Calculated properties

SiBr2I2 adsorbed on Si-terminated tetragonal MoSi2(112) | rev-vdW-DF2 (remark: an adsorbate has partly split) | ΔZPE of adsorption -0.02 eV | net Bader charge of the adsorbate -0.84 e | Δφ on adsorption at 1.24 nm² per adsorbate 0.37 eV | highest unscaled harmonic adsorbate frequency ω_max 347 1/cm
Si2H6 adsorbed on Mo(321) | rev-vdW-DF2 (remark: some starts fell apart, so it may be short-lived) | ΔZPE of adsorption -0.08 eV | net Bader charge of the adsorbate -0.74 e | Δφ on adsorption at 1.11 nm² per adsorbate -0.11 eV | highest unscaled harmonic adsorbate frequency ω_max 2125 1/cm
C2H6* on Si/Ti-terminated Ti5Si3(0001) | rev-vdW-DF2 (remark: the program warned about an electronic state) | ΔZPE of adsorption 0.02 eV | net Bader charge of the adsorbate -0.06 e | Δφ on adsorption at 1.44 nm² per adsorbate -0.30 eV | highest unscaled harmonic adsorbate frequency ω_max 3016 1/cm
SiCl3OCH(CH3)2(ads) on TiSi2(021) (C49 structure, Si termination, a < c < b) | rev-vdW-DF2 | ΔZPE of adsorption 0.01 eV | net Bader charge of the adsorbate -0.08 e | Δφ on adsorption at 1.36 nm² per adsorbate 0.12 eV | highest unscaled harmonic adsorbate frequency ω_max 3022 1/cm
SiH3Cl surface species on a CoSi2(111) slab with silicon termination | rev-vdW-DF2 | ΔZPE of adsorption 0.02 eV | net Bader charge of the adsorbate -0.03 e | Δφ on adsorption at 1.12 nm² per adsorbate -0.12 eV | highest unscaled harmonic adsorbate frequency ω_max 2189 1/cm
AlCl2I* on Al/Ir-terminated IrAl(110) | rev-vdW-DF2 | ΔZPE of adsorption 0.01 eV | net Bader charge of the adsorbate 0.27 e | Δφ on adsorption at 1.02 nm² per adsorbate 0.29 eV | highest unscaled harmonic adsorbate frequency ω_max 533 1/cm
CH3CHNCH3_ads on ruthenium (10-11) | rev-vdW-DF2 | ΔZPE of adsorption -0.02 eV | net Bader charge of the adsorbate -0.47 e | Δφ on adsorption at 0.93 nm² per adsorbate -1.05 eV | highest unscaled harmonic adsorbate frequency ω_max 3041 1/cm
N2 on CsCl-structured RuSi(110), mixed Ru/Si termination | rev-vdW-DF2 | ΔZPE of adsorption 0.06 eV | net Bader charge of the adsorbate -0.20 e | Δφ on adsorption at 0.97 nm² per adsorbate 0.01 eV | highest unscaled harmonic adsorbate frequency ω_max 2165 1/cm
Ni(dmap)2 adsorbed on Ni(111), dmap: 1-dimethylamino-2-propoxide | rev-vdW-DF2 | ΔZPE of adsorption -0.07 eV | net Bader charge of the adsorbate -0.20 e | Δφ on adsorption at 1.32 nm² per adsorbate -1.81 eV | highest unscaled harmonic adsorbate frequency ω_max 3059 1/cm
HCl surface species on a NbSi2(10-12) slab with silicon termination | rev-vdW-DF2 | ΔZPE of adsorption 0.02 eV | net Bader charge of the adsorbate -0.08 e | Δφ on adsorption at 1.53 nm² per adsorbate 0.23 eV | highest unscaled harmonic adsorbate frequency ω_max 2510 1/cm
AlBrI2 adsorbed on Al-terminated γ-TiAl(110) | rev-vdW-DF2 (remark: some starts fell apart, so it may be short-lived) | ΔZPE of adsorption 0 eV | net Bader charge of the adsorbate -1.25 e | Δφ on adsorption at 1.37 nm² per adsorbate 0.43 eV | highest unscaled harmonic adsorbate frequency ω_max 282 1/cm
NH3 adsorption on Ni-terminated δ-Ni2Si(100), axes ordered b < a < c | rev-vdW-DF2 | ΔZPE of adsorption 0.11 eV | net Bader charge of the adsorbate 0.14 e | Δφ on adsorption at 1.05 nm² per adsorbate -1.04 eV | highest unscaled harmonic adsorbate frequency ω_max 3456 1/cm
TiF4 surface species on an Al3Ti(110) slab with aluminum termination | rev-vdW-DF2 | ΔZPE of adsorption 0.01 eV | net Bader charge of the adsorbate -2.08 e | Δφ on adsorption at 1.4 nm² per adsorbate 0.19 eV | highest unscaled harmonic adsorbate frequency ω_max 469 1/cm
PF3 adsorbed on Mo/N-terminated β-Mo2N(001) | rev-vdW-DF2 (remark: some starts fell apart, so it may be short-lived) | ΔZPE of adsorption 0.03 eV | net Bader charge of the adsorbate -0.38 e | Δφ on adsorption at 1.08 nm² per adsorbate 0.26 eV | highest unscaled harmonic adsorbate frequency ω_max 779 1/cm
Al(CH2CHCH2)(CH3)2* on Al/Co-terminated CoAl(110) | rev-vdW-DF2 (remark: a bond is so stretched that an adsorbate may be little more than its pieces; some starts fell apart, so it may be short-lived) | ΔZPE of adsorption 0 eV | net Bader charge of the adsorbate -0.03 e | Δφ on adsorption at 0.91 nm² per adsorbate -0.34 eV | highest unscaled harmonic adsorbate frequency ω_max 3052 1/cm
SiO(ads) on IrSi(011) (b < a < c setting) with outermost Si layer | rev-vdW-DF2 | ΔZPE of adsorption 0.06 eV | net Bader charge of the adsorbate -0.19 e | Δφ on adsorption at 1.57 nm² per adsorbate 0.08 eV | highest unscaled harmonic adsorbate frequency ω_max 721 1/cm
Ni(iPr-amd)2 adsorbed on Si-terminated NiSi2(111), iPr-amd: N,N'-diisopropylacetamidinate | rev-vdW-DF2 | ΔZPE of adsorption 0.04 eV | net Bader charge of the adsorbate -1.20 e | Δφ on adsorption at 1.54 nm² per adsorbate -1.35 eV | highest unscaled harmonic adsorbate frequency ω_max 3100 1/cm
Al(N(CH3)2)2(acac) adsorbed on Al-terminated θ-CuAl2(001), acac: acetylacetonate | rev-vdW-DF2 | ΔZPE of adsorption 0.02 eV | net Bader charge of the adsorbate -1.77 e | Δφ on adsorption at 1.83 nm² per adsorbate -0.54 eV | highest unscaled harmonic adsorbate frequency ω_max 3036 1/cm
BH3_ads on tungsten (110) | rev-vdW-DF2 | ΔZPE of adsorption 0.07 eV | net Bader charge of the adsorbate -0.74 e | Δφ on adsorption at 1.14 nm² per adsorbate -0.10 eV | highest unscaled harmonic adsorbate frequency ω_max 2042 1/cm
EtCpH on Co(0001), EtCpH: 1-ethylcyclopentadiene | rev-vdW-DF2 | ΔZPE of adsorption -0.04 eV | net Bader charge of the adsorbate -0.48 e | Δφ on adsorption at 0.85 nm² per adsorbate -1.22 eV | highest unscaled harmonic adsorbate frequency ω_max 3047 1/cm
SiO adsorbed on Al/Ni-terminated NiAl(110) | rev-vdW-DF2 | ΔZPE of adsorption 0.04 eV | net Bader charge of the adsorbate -0.58 e | Δφ on adsorption at 0.94 nm² per adsorbate 0.11 eV | highest unscaled harmonic adsorbate frequency ω_max 826 1/cm
Al(CH3)F2 adsorbed on Rh(111) | rev-vdW-DF2 (remark: some starts fell apart, so it may be short-lived) | ΔZPE of adsorption 0.01 eV | net Bader charge of the adsorbate 0.02 e | Δφ on adsorption at 1.01 nm² per adsorbate 0.09 eV | highest unscaled harmonic adsorbate frequency ω_max 3031 1/cm
AlI* on Al/Sc-terminated Al3Sc(111) | rev-vdW-DF2 | ΔZPE of adsorption 0.04 eV | net Bader charge of the adsorbate -0.17 e | Δφ on adsorption at 1.16 nm² per adsorbate 0.44 eV | highest unscaled harmonic adsorbate frequency ω_max 390 1/cm
(CH3)3CNH2* on N/Ti-terminated TiN(100) | rev-vdW-DF2 | ΔZPE of adsorption 0.05 eV | net Bader charge of the adsorbate -0.01 e | Δφ on adsorption at 1.07 nm² per adsorbate -0.68 eV | highest unscaled harmonic adsorbate frequency ω_max 3376 1/cm